DFT results

We ran r2SCAN on intermetallic DyHg3 (P63/mmc) and found that its CIELAB a* is 4 and its CIELAB chroma C* is 7.

We ran r2SCAN on intermetallic CoGaAl2 (Cmcm) and found that its CIELAB a* is 0.00, its yellowness (b*) is -4 and its CIELAB chroma C* is 4.